Calculated properties

Compound & Space group & System & Theory & Remark & ¹⁴N HFC principal value Aii (lowest in magnitude) [MHz] & ¹⁴N A-tensor eigenvalue of intermediate magnitude [MHz] & Largest-magnitude principal value of the ¹⁴N hyperfine tensor [MHz] & Core-polarization correction to the ¹⁴N Fermi-contact hyperfine coupling [MHz] \\
\hline
alpha-gallium mononitride & - & Fe–Be complex (Fe_{Ga}–Be_{i}), charge +1, spin 2, about Cs symmetry, nucleus: N with 1 Be at 1.65 Å, 3 Ga at 1.98 to 2.03 Å and 1 Fe at 2.19 Å, 2.19 Å from the atom with the most spin, mean of 2 alike & hybrid DFT (HSE06) & - & 3.04 & 3.58 & 5.55 & -0.51 \\
wurtzite AlN & P63mc & Hf on Al's site next to Zn on Al's site, charge -1, spin 1/2, about Cs symmetry, nucleus: N with 4 Al at 1.87 to 1.90 Å, 3.55 Å from the atom with the most spin & hybrid DFT (HSE06) & - & 22.9 & 23.0 & 27.5 & -0.95 \\
c-boron nitride & - & Mg substitutional on B (Mg_{B}), charge 0, spin 1/2, about C3v symmetry, nucleus: N with 3 B at 1.50 to 1.51 Å and 1 Mg at 1.82 Å, 3.02 Å from the atom with the most spin, mean of 3 alike & hybrid DFT (HSE06) & - & -1.07 & -1.09 & 4.88 & -1.87 \\
beta-Si3N4 & P63/m & C on Si's site next to Ti on Si's site, charge +1, spin 1/2, about C1 symmetry, nucleus: N with 3 Si at 1.74 to 1.75 Å, 2.81 Å from the atom with the most spin & hybrid DFT (HSE06) & - & 2.11 & 2.12 & 12.4 & -3.22 \\
m-zirconium oxide & - & Ge–N complex (Ge_{Zr}–N_{O}), charge 0, spin 1/2, on the O site with 3 Zr at a mean 2.09 Å, about C1 symmetry, nucleus: N with 1 Ge at 1.93 Å and 2 Zr at 2.25 to 2.28 Å, part of the defect and with the most spin & hybrid DFT (HSE06) & this charge is never the stable one & -13.9 & -14.2 & 103 & -39.9 \\